Calculated properties

* CdZrNi₂ in No. 123: HSE (remark: without LO-TO splitting) highest optical phonon frequency at Γ 217 cm⁻¹
* NbNiSn in F-43m, at 3 GPa: GGA-PBEsol volume 17.1 Å^3/atom
* Sc₂IrPd in No. 123: MACE-MPA-0 (machine-learned potential) volume 17.5 Å^3/atom
* AgCuSc2S4 in I-42m: r²SCAN volume 22.3 Å^3/atom
* GaAlAs2Sb4 in Cm: GGA-PBEsol volume 24.5 Å^3/atom
* Hf₃Si₂ in No. 127, +1% biaxial strain parallel to (001): HSE electronic density of states near the Fermi level (within about 0.2 eV) 0.511 states/eV per atom, ΔE vs. the undeformed cell 3.350 meV atom⁻¹, ⟨σ∥⟩ (tension positive) 2.769 GPa
* ordered Hg₀.₂₅Zn₀.₇₅S₀.₇₅Te₀.₂₅ in No. 160, [1-100] axis strained uniaxially by -0.8%: Stillinger-Weber (force field) ΔE vs. the undeformed cell 0.379 meV atom⁻¹, tension-positive uniaxial stress -0.614 GPa
* rock-salt ZrN in No. 225, -0.8% biaxial strain parallel to (110): PET-MAD-S 1.6 (machine-learned potential) ΔE vs. the undeformed cell 2.003 meV atom⁻¹, ⟨σ∥⟩ (tension positive) -3.364 GPa